Simulation summary

Calculations on V2NiPtSi2 (space group Pmn21) with r²SCAN yield a density of 8.51 g/cm^3, a ΔE vs. competing phases of 17 meV per atom, an energy of cohesion of 5.52 eV/atom and a N(E_F) of 0.06 per eV per atom.
Calculations on ZrTa2O6 (space group Pbcn) with HSE06 yield a calculated smallest direct gap of 1.22 eV, a density of 8.48 g/cm^3 and a ΔE vs. competing phases of 63 meV per atom.
With HSE06, we obtain for NiInO3 (space group P2_1/c) a highest magnetic moment on any atom of 1.65 Bohr magnetons, a magnetic polarization J of 0.23 T and an energy of the lowest non-ferromagnetic order relative to the ferromagnetic state of 3 meV per magnetic atom.
With r²SCAN, we obtain for YCu5O4 (space group P2/c) a heat of formation of -1.3 eV/atom.
As measured, InI (Cmcm) has a formation enthalpy of -116.3 kJ/mol (298 K). Calculations on InI (space group Cmcm) with HSEsol yield a heat of formation of -0.5 eV/atom.
Calculations on FeSn2Ge (space group Cmce) with r²SCAN yield a density of 7.35 g/cm^3, a ΔE vs. competing phases of 186 meV per atom, an energy of cohesion of 3.61 eV/atom and a N(E_F) of 0.40 per eV per atom.
Calculations on SrSn2O5 (space group Cmcm) with r²SCAN yield a calculated band-gap energy of 3.0 eV.
Calculations on ZrNb3Fe8 (space group P-3m1) with r²SCAN yield a highest magnetic moment on any atom of 2.60 Bohr magnetons, a magnetic polarization J of 1.17 T, an absolute spin polarisation at the Fermi level of 29 % and an energy of the lowest non-ferromagnetic order relative to the ferromagnetic state of 9 meV per magnetic atom.
With r²SCAN, we obtain for Co2In2Si3 (space group P-3m1) (remark: the magnetic order is undecided) a net spin moment of 0.1 μB/atom.
With r²SCAN, we obtain for Bi2UO6 (bismuth uranate) (space group Pca2_1) a heat of formation of -2.2 eV/atom.
Calculations on the CuAl3Te5 (12-1) surface (space group P1) with r²SCAN+rVV10 (remark: may be polar) yield a γ_surf of 0.5 J/m^2.
Calculations on AgTaS3 (space group Cc) with G0W0 with spin-orbit coupling yield a calculated band-gap energy of 1.5 eV.
Calculations on CrF5 (chromium(V) fluoride) (space group Pbcm) with the RPA on the spins' coupling (on r²SCAN+U's orbitals) yield a RPA energy difference ΔE = E(AFM) − E(FM) of -3 meV per magnetic atom.
With r²SCAN, we obtain for MgB2O4 (space group I422) a G of 61 GPa and a Young's modulus (Y) of 159 GPa.
Calculations on Nb2O3 (niobium sesquioxide) (space group C2/c) with r²SCAN yield a bulk modulus B_0 of 227 GPa.
With r²SCAN, we obtain for HfGe2N4 (space group R-3m) a heat of formation of -0.7 eV/atom.
Calculations on Cs2KMnH6 (space group I4/mmm) with r²SCAN yield a density of 3.32 g/cm^3, a ΔE vs. competing phases of 22 meV per atom, an energy of cohesion of 2.17 eV/atom and a N(E_F) of 0.02 per eV per atom.
With r²SCAN, we obtain for Co3MnN4 (space group P-43m) a density of 6.24 g/cm^3, a ΔE vs. competing phases of 104 meV per atom, an energy of cohesion of 4.62 eV/atom and a N(E_F) of 0.40 per eV per atom.
With GGA-PBEsol, we obtain for Fe2Pd3CuAl6 (space group P-3m1) a net spin moment of 0.0 μB/atom.
Calculations on Ta2Mn3Fe (space group P4/mmm) with r²SCAN yield a mean atomic volume of 14 Å3/atom.
Calculations on FeB3 (space group P2_1/m) with GGA-PBEsol yield a bulk modulus B_0 of 295 GPa.
With r²SCAN+U, we obtain for Cs2LiCu3F12 (space group R-3m) a bulk modulus B_0 of 53 GPa.
With r²SCAN, we obtain for Ca9Ni24H29 (space group Cmmm) a mean atomic volume of 9 Å3/atom.
Calculations on MgCuAs (space group Pnma) with r²SCAN yield a bulk modulus B_0 of 87 GPa.
With r²SCAN, we obtain for the Mn2Pd6B (001) surface (space group P4/mmm) a γ_surf of 1.6 J/m^2.
With r²SCAN, we obtain for CaCuNiTe3 (space group P1) (remark: the magnetic order is undecided) a highest magnetic moment on any atom of 0.89 Bohr magnetons, a magnetic polarization J of 0.02 T, an absolute spin polarisation at the Fermi level of 12 % and an energy of the lowest non-ferromagnetic order relative to the ferromagnetic state of 2 meV per magnetic atom.
With r²SCAN, we obtain for VFe4Si2 (space group P42/mnm) a net spin moment of 1.3 μB/atom.
With r²SCAN, we obtain for MnAuGa (space group P63/mmc) a mean atomic volume of 16 Å3/atom.
With r²SCAN, we obtain for SrMg5Ge3 (space group P63/m) a net spin moment of 0.0 μB/atom.
With r²SCAN, we obtain for CuZnGaS3 (space group P2_1) a G of 38 GPa and a Young's modulus (Y) of 98 GPa.
Calculations on Cr5B4 (space group P-4m2) with r²SCAN (remark: the magnetic order is undecided) yield a highest magnetic moment on any atom of 1.69 Bohr magnetons, a magnetic polarization J of 0.11 T, an absolute spin polarisation at the Fermi level of 11 % and an energy of the lowest non-ferromagnetic order relative to the ferromagnetic state of -33 meV per magnetic atom.
Calculations on CaY2HfSe6 (space group C2/m) with r²SCAN yield a heat of formation of -2.0 eV/atom.